Simulation summary

compound  system  functional  remark  threshold defect concentration (lowering the lattice thermal conductivity at 300 K by 10%) [cm⁻³]  threshold defect concentration (lowering the lattice thermal conductivity at 300 K by 50%) [cm⁻³]
β-SiC  beryllium at the silicon position (Be_{Si}), charge -2, no free-carrier scattering  r²SCAN + T-matrix and Boltzmann transport  this method missed its lab check on dopants that give free carriers; the defect's scattering is probably a little low; the change in the bonds probably reaches beyond the atoms calculated  3.3e+19  6e+20